At the optB88-vdW//rev-vdW-DF2 level, Ni(PF₃)₄(g) → Ni(s) + 4 PF₃(g) (remark: this method missed its lab check, putting depositions too far uphill) shows a Δ_rG at 200 °C, p_i = 1 bar for every gas of -0.67 eV, a Δ_rG at 300 °C, p_i = 1 bar for every gas of -1.15 eV and a Δ_rG at 400 °C, p_i = 1 bar for every gas of -1.62 eV.